Computed values

| Crystal | Symmetry | System | Theory | Remark | Result | measured |
|---|---|---|---|---|---|---|
| rhombohedral AlGa2InS6 | R3 | - | PET-MAD-S 1.6 (machine-learned potential) | - | bulk modulus B 93 GPa | - |
| orthorhombic ordered Si0.5Ge0.5 | Pmm2 | (010) facet, 13.9 Å film, hydrogen-capped | SevenNet-l3i5 (machine-learned potential) | - | excess energy per unit surface area vs. the bulk and free H2 molecules 0.296 J m-2 | - |
| hexagonal ordered Zr0.5Ti0.5N | P-6m2 | (11-20) facet, 7.6 Å film | PW91 | - | workfunction 3.58 eV | - |
| AlCV2 MAX phase | - | - | rSCAN | - | average DOS within approximately ±0.4 eV of the Fermi level 0.528 states/eV per atom | - |
| YZnAsO | P4/nmm | (100) surface, 7.9 Å film | MACE-MPA-0 (machine-learned potential) | - | surface energy γ 0.87 J m-2 | - |
| cubic GaMn3N | Pm-3m | - | PBEsol | - | average DOS within approximately ±0.4 eV of the Fermi level 0.774 states/eV per atom; spin polarisation near the Fermi level -16.34 %; highest spin moment of any atom 0.958 Bohr magnetons | GaMn3N (cubic, Pm-3m): ordered moment = 2.34 μB (for Mn, 4.2 K) |
| hexagonal O2Si | P6322 | - | HSEsol | - | calculated largest energy gap near the Fermi level 7.297 eV; calculated HOMO-LUMO gap 7.297 eV | O2Si (phase not stated): band gap = 9.0 eV (indirect) |
| rhombohedral AgCo | R-3m | substitutional magnesium impurity at the silver site (MgAg), 1 in 16 | PBEsol | - | lattice constant a 2.665 Å; unit-cell parameter c 13.37 Å; average distance from the dopant site to its 12 nearest neighbors 2.678 Å; atomic volume change ΔΩ/Ω0 -0.186 % | - |
| WMoO6 | Pmn21 | - | PBE | doubtful: it includes the strain energy of another functional's geometry | ΔEf -2.01 eV atom⁻¹ | - |
| Ge4P2BrCl | - | C substituting for P (site 1 of 2) in a sheet, 25% C | PBE | doubtful | workfunction 5.20 eV | - |
| orthorhombic Cd3Se2Te2Zn | Cmm2 | - | PBE+D3(BJ) | - | CBM effective mass 0.05 m_e | - |
| tetragonal Ba2CaO12PbTi4 | I4/mmm | - | PBEsol | doubtful | CBM effective mass 0.58 m_e | - |